DFT results

At the r2SCAN meta-GGA level, cubic ZrAl3 shows a shear modulus of 75 GPa and a Young's modulus of 184 GPa. Experiment gives ZrAl3 (tetragonal, I4/mmm) a Young's modulus of 196 GPa.